DFT results

| Formula | Symmetry | Case | experiment | Theory | Remark | Result |
|---|---|---|---|---|---|---|
| WMo3C4 | P63/mmc | Cl substituting for C (next to 6 Mo), 1 in 16 | - | r²SCAN | - | density of states within about 0.4 eV of the Fermi level 0.298 states/eV per atom |
| nickel monosilicide (NiSi) | - | (001) thin film, about 8 Å thick, with Ge for the outermost Si | - | PBEsol | doubtful | density of states within about 0.2 eV of the Fermi level 0.402 states/eV per atom |
| Nb3Ag | P2/m, #10 | neutral Va_{Ag}, 32-atom cell | - | PBEsol | - | density of states within about 0.4 eV of the Fermi level 0.877 states/eV per atom |
| ordered Mg0.375Zn0.625O | Imm2, #44 | neutral Zn_{Mg} (site 2 of 3), 32-atom cell, from the pure elements | - | MACE-MPA-0 (machine-learned potential) | - | formation energy 2.41 eV |
| NiAl2 | Immm, #71 | (001)-oriented surface, 4.0 Å film | - | MEAM (force field) | - | surface energy 1.09 J/m2 |
| carborundum (SiC) | Ama2, #40 | (100)-oriented surface, 7.2 Å film | - | r²SCAN | - | density of states within about 0.2 eV of the Fermi level 0.170 states/eV per atom |
| titania (TiO2) | Pnma, #62 | (010)-oriented surface, 5.7 Å film | - | PBE | - | mean distance to the nearest neighbour 1.822 Å; distance between the film's outermost nuclei 5.027 Å; shortest distance between two atoms 1.815 Å |
| HfTiN | Pmn21, #31 | (100)-oriented surface, 4.7 Å film | - | PBEsol | - | work function 3.56 eV |
| HfTi2N3 | P2/m | C substituting for N (site 2 of 4), 8.33% C | - | r²SCAN | - | density of states within about 0.4 eV of the Fermi level 0.383 states/eV per atom |
| Sr2CuNi3As4 | C222, #21 | - | - | SevenNet-l3i5 (machine-learned potential) | - | formation energy -0.64 eV/atom |
| Ti2Fe3Ga | P63/mmc, #194 | - | - | PBEsol | doubtful | net magnetic moment 0.55 μB/atom |
| WSSe | P-3m1, #164 | atomically thin sheet, 2 layers | - | PBE | - | electron affinity 3.36 eV |
| NbWS4 | Cm, #8 | atomically thin sheet, 1 layer | - | PBE+D3(BJ) | - | formation energy -0.94 eV/atom |
| rock-salt sodium bromide | - | (001)-oriented surface, 14.8 Å film | - | PBE+D3 | - | ionization energy 6.35 eV |
| TaTiCN | P4/mmm | neutral Ti vacancy, 32-atom cell, from the pure elements | - | PBE | - | formation energy 4.25 eV |
| Mo3CrN4 | P-3m1, #164 | - | - | PBEsol | - | lattice constant a 2.810 Å; lattice constant c 10.96 Å |
| anti-CdI2-type Ti2O | P-3m1 | (10-10) surface, 12.9 Å film | - | LDA | - | density of states within about 0.2 eV of the Fermi level 1.017 states/eV per atom |
| InAl4P3As2 | R3m, #160 | neutral As_{P} (next to 4 Al), 40-atom cell | - | AM05 | doubtful | theoretical widest gap near the Fermi level 1.219 eV |
| Hf2TiN3 | Immm | (010) surface, 6.7 Å film | - | PBE | - | theoretical band gap 0.00 eV |
| CdZrNi2In | Cmmm, #65 | - | - | PBEsol | - | volume 16.6 Å³/atom |
| orthorhombic MgGeN2 | Pna21 | (100) surface, 5.5 Å film | - | LDA | - | mean distance to the nearest neighbour 1.813 Å; distance between the film's outermost nuclei 3.712 Å; shortest distance between two atoms 1.753 Å |
| AlZn3 | P63/mmc, #194 | - | - | r²SCAN | - | density of states within about 0.4 eV of the Fermi level 0.289 states/eV per atom |
| CoRhAgCu | P1, #1 | - | - | MACE-MPA-0 (machine-learned potential) | - | formation energy 0.22 eV/atom |
| LiCuH2 | I-42d, #122 | - | - | PBE | - | lattice constant a 4.271 Å; lattice constant c 7.551 Å; density 3.496 g/cm³; mean distance to the nearest neighbour 1.733 Å; shortest distance between two atoms 1.678 Å |
| RuNiAl3 | I4mm, #107 | (100)-oriented surface, 6.1 Å film | - | PBEsol | - | mean distance to the nearest neighbour 2.437 Å; distance between the film's outermost nuclei 4.955 Å; shortest distance between two atoms 2.343 Å |
| 9R-ZnS | R3m | (11-20) surface, 3.8 Å film | bulk ZnS (phase not stated): band gap 3.54 eV (bulk) | HSE06 | - | theoretical band gap 4.17 eV |
| MgAg3 | I4/mmm | (100) surface, 4.1 Å film | - | PBE | - | work function 3.91 eV |
| ordered GaSe0.5S0.5 | - | neutral Va_{Se} in a sheet, 32-atom cell, from the pure elements | - | MACE-MPA-0 (machine-learned potential) | - | formation energy 2.43 eV |
| LaTi2BiO6 | Pmm2, #25 | - | - | MACE-MPA-0 (machine-learned potential) | - | formation energy -2.82 eV/atom |
| ordered InP0.5As0.5 | Pmn21, #31 | - | - | PBEsol | - | bulk modulus 60 GPa |
| Ga2AlAsSb2 | Imm2, #44 | (100)-oriented surface, 8.6 Å film | - | PET-MAD-S 1.6 (machine-learned potential) | - | surface energy 0.63 J/m2 |
| germanium(IV) sulfide (GeS2) | - | neutral Va_{Ge} in a sheet, 36-atom cell | - | HSE06 | - | ionization energy 6.63 eV |